Calculated properties

## TlSbSn2O6 (Amm2), (010) surface, 5.8 Å film
optB88-vdW results
CBM depth below vacuum: 3.0 eV

## La2NP (No. 123)
HSE06 hybrid DFT results
calculated electronic band gap: 0.2 eV

## CoNi2Ru (No. 8)
AM05 results
D(E) averaged from about 0.4 eV below to about 0.4 eV above EF: 1.480 states/eV per atom
spin polarisation in the vicinity of the Fermi level: -23.83 %
highest spin moment of any atom: 1.356 μ_B

## LaGa2, (10-11) film, about 9 Å thick, with Ag for the outermost Ga
DFT (PBE) results
work function Φ: 3.4 eV

## CdI2-type HfSe2
r2SCAN meta-GGA results
calculated electronic band gap: 0.6 eV
experiment: band gap 1.13 eV (n-type)

## MoSn2 (No. 180)
DFT-LDA results
volume per atom: 19 Å³/atom

## delta′-Ti2N (I41/amd), (001) surface, 8.8 Å film
DFT (PBEsol) results
mean nearest-neighbour (NN) spacing: 2.042 Å
distance between the top and bottom atomic planes of the slab: 6.822 Å
minimum nearest-neighbour distance: 2.013 Å

## Rb2LiFeF6 (P-3m1), (11-20) surface, 12.1 Å film
DFT (PBEsol) results
remark: doubtful: it includes the strain energy of another functional's geometry
specific surface energy: 0.3 J/m^2

## Sb2SeTe2 (R3m), sheet, 3 layers
PBE+D3(BJ) results
remark: doubtful
CBM depth below vacuum: 5.1 eV

## CdO6Zn5 (No. 156), neutral V_Zn (site 2 of 5), 36 atoms per supercell, pure elements as reference
MACE-MPA-0 (machine-learned potential) results
E_form: 4.5 eV

## CInTi2 MAX phase, (11-20) surface, 6.2 Å thin film
PET-OMAD-S (machine-learned potential) results
specific surface energy: 2.3 J/m^2

## AsS2Sb2 (No. 12), neutral As_i, 30-atom supercell
rSCAN results
D(E) averaged from about 0.4 eV below to about 0.4 eV above EF: 0.123 states/eV per atom